First-principles data

* Ca$_2$LaZn (Cmcm): r²SCAN+rVV10 (remark: the magnetic order is undecided) maximum local magnetic moment 0.14 μB, μ$_{0M}$ 0.04 T, absolute value of the spin polarization at E$_F$ 48 %